Computed values

crystal & case & method & remark & result \\
\hline
bare non-crystalline InGaZnO4 & Si atom (in SiH3; bonded to 3 H, and to O of the surface) of reacted SiH4 (split into SiH3 (on O) and H (on Ga)), surface coverage 0.86 nm⁻² & r2SCAN+rVV10 & one small patch, and a learned potential made the glass; other products may be lower & shortest Si–H bond length 1.48 Å; longest Si–H bond length 1.50 Å; distance from adsorbate Si to the bonded surface O atom 1.64 Å; height above the topmost non-hydrogen atom of the adsorbate-free surface 0.1 Å \\
hydroxylated monoclinic ZrO2 (-111) facet with 4.5 μ-OH groups per nm² & Si atom (in SiH2; bonded to 2 H, and to 2 O of the surface) of reacted SiH2Cl2 (split into SiH2 (on O) and 2 × Cl (on Zr)), surface coverage 0.75 nm⁻² & r2SCAN+rVV10 & other products may be lower & shortest Si–H bond length 1.45 Å; longest Si–H bond length 1.48 Å; closest Si–O contact distance to the surface 1.66 Å; longest adsorbate–surface Si–O bond 1.73 Å; height above the topmost non-hydrogen atom of the adsorbate-free surface 0.9 Å \\
bare Co(0001) slab & Si atom (in H4Si2; bonded to 2 H and Si, and to 3 Co of the surface; one of 2 alike) of reacted Si2H6 (split into H4Si2 (on Co) and 2 × H (on Co)), surface coverage 1.19 nm⁻² & r2SCAN+rVV10 & other products may be lower & shortest Si–H bond length 1.49 Å; longest Si–H bond length 1.66 Å; bond length d(Si-Si) 2.55 Å; closest Si–Co contact distance to the surface 2.27 Å; longest adsorbate–surface Si–Co bond 2.29 Å; height above the topmost non-hydrogen atom of the adsorbate-free surface 1.8 Å \\
bare Cu(111) & Si atom (bonded to 3 H and N) of intact adsorbed trisilylamine, coverage 1.14 per nm² & r2SCAN+rVV10 & - & shortest Si–H bond length 1.48 Å; longest Si–H bond length 1.49 Å; d(Si–N) 1.76 Å; height above the topmost non-hydrogen atom of the adsorbate-free surface 3.2 Å \\
p(2×1)-O/Mo(110) (0.5 ML, threefold hollow) & Si atom (bonded to 3 H, and to 2 Mo of the surface) of intact adsorbed Si2H6, surface coverage 0.89 nm⁻² & r2SCAN+rVV10 & partly dissociated, with a bond stretched by over 18% & shortest Si–H bond length 1.49 Å; longest Si–H bond length 1.66 Å; closest Si–Mo contact distance to the surface 2.59 Å; longest adsorbate–surface Si–Mo bond 2.63 Å; height above the topmost non-hydrogen atom of the adsorbate-free surface 1.2 Å \\
bare Si(100), with buckled dimers (p(2×2)) & Si atom (bonded to 3 H and N) of intact adsorbed SiH3(NEt2), coverage 0.85 per nm² & r2SCAN+rVV10 & at best metastable, as a reacted form is lower & shortest Si–H bond length 1.47 Å; longest Si–H bond length 1.48 Å; d(Si–N) 1.88 Å; height above the topmost non-hydrogen atom of the adsorbate-free surface 1.3 Å \\
bare NiSi (010) substrate (Pnma axes, b < a, c) & Si atom (bonded to 4 H, and to 2 Ni of the surface) of intact adsorbed SiH4, surface coverage 0.89 nm⁻² & r2SCAN+rVV10 & the thin slab distorts; the surface is metastable, as it has a lower form; at best metastable, as a reacted form is lower & shortest Si–H bond length 1.48 Å; longest Si–H bond length 1.68 Å; closest Si–Ni contact distance to the surface 2.32 Å; longest adsorbate–surface Si–Ni bond 2.36 Å; height above the topmost non-hydrogen atom of the adsorbate-free surface 2.1 Å \\
bare alpha-Al2O3 (0001) & Si atom (in H5Si2; bonded to 2 H and Si, and to O of the surface) of reacted Si2H6 (split into H5Si2 (on O) and H (on Al)), surface coverage 0.73 nm⁻² & r2SCAN+rVV10 & other products may be lower & shortest Si–H bond length 1.48 Å; longest Si–H bond length 1.58 Å; bond length d(Si-Si) 2.35 Å; distance from adsorbate Si to the bonded surface O atom 1.68 Å; height above the topmost non-hydrogen atom of the adsorbate-free surface 1.8 Å \\
clean (001) face of TiSi2 in the C54 structure & Si atom (in SiH3; bonded to 3 H, and to Si and Ti of the surface) of reacted Si2H6 (split into 2 × SiH3 (on Si and Ti)), surface coverage 0.64 nm⁻² & r2SCAN+rVV10 & the thin slab distorts; the surface is metastable, as it has a lower form; other products may be lower & shortest Si–H bond length 1.49 Å; longest Si–H bond length 1.58 Å; Si–Si bond length to the surface 2.45 Å; distance from adsorbate Si to the bonded surface Ti atom 2.59 Å; height above the topmost non-hydrogen atom of the adsorbate-free surface 2.2 Å \\
hydroxyl-covered monoclinic HfO2(-111) with OH densities of 2.3 nm⁻² (terminal) and 2.3 nm⁻² (bridging) & Si atom (in SiH3; bonded to 3 H, and to 2 O of the surface) of reacted SiH3Cl (split into SiH3 (on Hf and O) and Cl (on Hf)), surface coverage 0.76 nm⁻² & r2SCAN+rVV10 & other products may be lower & shortest Si–H bond length 1.50 Å; longest Si–H bond length 1.57 Å; closest Si–O contact distance to the surface 1.73 Å; longest adsorbate–surface Si–O bond 1.83 Å; height above the topmost non-hydrogen atom of the adsorbate-free surface 0.6 Å \\
β-Si3N4(0001) with 6.0 NH2 and 6.0 NH per nm² & Si atom (in H7HfIN3Si; bonded to 2 H, N and I) of the adsorbed product of the step Hf-N-H* + SiH2I2 → Hf-N-SiH2I* + HI (earlier: HfCl4 binds at N-H and loses Cl as HCl, then NH3 replaces the grafted group's Cl with NH2, releasing HCl (three times)), coverage 0.67 per nm² & r2SCAN+rVV10 & the product may have lower forms & shortest Si–H bond length 1.47 Å; longest Si–H bond length 1.49 Å; d(Si–N) 1.68 Å; d(Si–I) 2.55 Å; height above the topmost non-hydrogen atom of the adsorbate-free surface 3.2 Å \\
bare TiN(100) & Si atom (bonded to 3 H and N, and to N of the surface) of intact adsorbed SiH3(NiPr2), coverage 0.86 per nm² & r2SCAN+rVV10 & - & shortest Si–H bond length 1.54 Å; longest Si–H bond length 1.63 Å; d(Si–N) 1.77 Å; distance from adsorbate Si to the bonded surface N atom 1.76 Å; height above the topmost non-hydrogen atom of the adsorbate-free surface 1.7 Å \\